First-principles data

Compound & Symmetry & System & Functional & Remark & Result \\
\hline
ReTiS$_4$ & No. 164 & constrained to the WReS$_4$ lattice & PBE+D3(BJ) & - & ⟨d$_{NN}$⟩ 2.390 Å; mean bond length between the Ti site and its 6 nearest neighbours 2.388 Å \\
AlGa$_3$O$_6$ & No. 146 & constrained to the In$_3$AlO$_6$ lattice & DFT (PBE) & - & ⟨d$_{NN}$⟩ 2.026 Å; mean bond length between the Ga site and its 6 nearest neighbours 2.127 Å \\
PbO & - & sheet, on the lattice of SnO & DFT (PBEsol) & - & ⟨d$_{NN}$⟩ 2.281 Å; geometric thickness (center to center of the outermost atoms) 2.535 Å; mean bond length between the Pb site and its 4 nearest neighbours 2.281 Å \\
AlScYN$_3$ & No. 156 & +2.4% strain along [1-100], no Poisson relaxation & DFT-LDA & - & ⟨d$_{NN}$⟩ 2.201 Å; shortest Y–X distance (X in the first shell) 2.339 Å; longest Y bond length in the first coordination shell 2.346 Å \\
Sn$_2$Cd$_3$Pt$_3$ & No. 25 & (001)-plane biaxial strain: +3%, cell clamped out of plane & DFT (PBE) & - & ⟨d$_{NN}$⟩ 2.773 Å; shortest Pt–X distance (X in the first shell) 2.655 Å; longest Pt bond length in the first coordination shell 3.222 Å \\
Ga$_8$Ru$_4$Gd & No. 139 & (001)-plane biaxial strain: +3%, cell clamped out of plane & DFT (PBEsol) & - & ⟨d$_{NN}$⟩ 2.671 Å; shortest Ru–X distance (X in the first shell) 2.606 Å; longest Ru bond length in the first coordination shell 2.765 Å \\
mitrofanovite Pt$_3$Te$_4$ & No. 166 & (0001)-plane biaxial strain: +3%, cell clamped out of plane & PBE+D3(BJ) & - & ⟨d$_{NN}$⟩ 2.685 Å; shortest Pt–X distance (X in the first shell) 2.652 Å; longest Pt bond length in the first coordination shell 2.768 Å \\
Co3SeGe2S & R3m & on the lattice of Co3SeSn2S & DFT (PBEsol) & - & ⟨d$_{NN}$⟩ 2.304 Å; mean radius of the first coordination shell around the germanium site 2.699 Å \\
CuSc & No. 221 & constrained to the ScAg lattice & DFT (PBE) & - & ⟨d$_{NN}$⟩ 2.978 Å; mean bond length between the Cu site and its 8 nearest neighbours 2.978 Å \\
RuCuAl4 & P4/mmm & +2.25% shear strain between [100] and [001] & DFT (PBEsol) & - & ⟨d$_{NN}$⟩ 2.503 Å; shortest Ru–X distance (X in the first shell) 2.498 Å; longest Ru bond length in the first coordination shell 2.698 Å \\
ReMoS$_2$Te$_2$ & No. 44 & (001)-plane biaxial strain: +2%, cell clamped out of plane & DFT (PBEsol) & - & ⟨d$_{NN}$⟩ 2.494 Å; shortest Mo–X distance (X in the first shell) 2.344 Å; longest Mo bond length in the first coordination shell 2.344 Å \\
cubic perovskite PbSnO3 & Pm-3m & - & DFT-LDA & doubtful & ⟨d$_{NN}$⟩ 2.186 Å \\